formula & symmetry & case & method & remark & result \\
\hline
alpha-Al$_{2}$O$_{3}$ & R$\bar{3}$c & complex of germanium substituting for aluminum and an aluminum-site vacancy (GeAl–VAl), charge 0, spin 1, about C1 symmetry, nucleus: O with 3 Al at 1.77 to 1.85 Å, 3.11 Å from the atom with the most spin & DD-PBE0 on HSE06 geometries & the ground state is unsure & isotropic ¹⁷O HFCC -4.66 MHz; axial component of the ¹⁷O hyperfine tensor, (A∥ − A$_{iso}$)/2 -3.00 MHz; ¹⁷O quadrupolar coupling constant C$_{Q}$ -2.00 MHz; spin-up minus spin-down electron count in the atom's Voronoi cell 0.034 electrons \\
alpha-quartz SiO2 & P3221 & C on Si's site next to Ge on Si's site, charge +1, spin 1/2, about C1 symmetry, nucleus: O with 2 Si at 1.60 to 1.62 Å, 2.57 Å from the atom with the most spin & PBEsol on HSE06 geometries & - & isotropic ¹⁷O HFCC -0.23 MHz; axial component of the ¹⁷O hyperfine tensor, (A∥ − A$_{iso}$)/2 -16.6 MHz; ¹⁷O quadrupolar coupling constant C$_{Q}$ -4.60 MHz; spin-up minus spin-down electron count in the atom's Voronoi cell 0.097 electrons \\
monoclinic HfO2 & P21/c & Ni on Hf's site, charge 0, spin 1, about C1 symmetry, nucleus: O with 3 Hf at 2.03 to 2.16 Å, 4.5 Å from the atom with the most spin & r2SCAN on HSE06 geometries & the ground state is unsure; in a test radical the isotropic part was over 25% off the all-electron value & isotropic ¹⁷O HFCC -3.97 MHz; axial component of the ¹⁷O hyperfine tensor, (A∥ − A$_{iso}$)/2 -3.81 MHz \\
m-ZrO$_{2}$ & - & germanium substituting for zirconium (GeZr), charge -1, spin 1/2, about C1 symmetry, nucleus: O with 3 Zr at 2.08 to 2.19 Å, 2.57 Å from the atom with the most spin & DD-PBE0 on HSE06 geometries & this charge is never the stable one & isotropic ¹⁷O HFCC -31.7 MHz; axial component of the ¹⁷O hyperfine tensor, (A∥ − A$_{iso}$)/2 -4.88 MHz; ¹⁷O quadrupolar coupling constant C$_{Q}$ -1.12 MHz; spin-up minus spin-down electron count in the atom's Voronoi cell 0.042 electrons \\